Simulation summary

Calculations on AlNi2Cu5 (C2/m, monoclinic) (at 15 GPa) with DFT-r2SCAN yield a density of states N(E) averaged over approximately EF ± 0.2 eV of 0.356 states/eV per atom.

With r2SCAN+SOC, we obtain for PdAu (Pm-3m, cubic) a density of states N(E) averaged over approximately EF ± 0.2 eV of 0.719 states/eV per atom.